{"compound": "Cd3MgSeTe3", "space_group": "R3m, no. 160", "method": "DFT (PBEsol)", "formation enthalpy [eV/atom]": -0.54}
{"compound": "PbSnSeTe", "space_group": "C2/m, no. 12", "method": "MACE-MPA-0 (machine-learned potential)", "formation enthalpy [eV/atom]": -0.42}
{"compound": "AlCoB", "space_group": "P4/nmm, no. 129", "method": "MS-PBEl", "remark": "doubtful: it includes the strain energy of another functional's geometry", "formation enthalpy [eV/atom]": -0.28}
{"compound": "PbZn3Se4", "space_group": "R3m, no. 160", "method": "hybrid DFT (HSE06)", "formation enthalpy [eV/atom]": -0.71}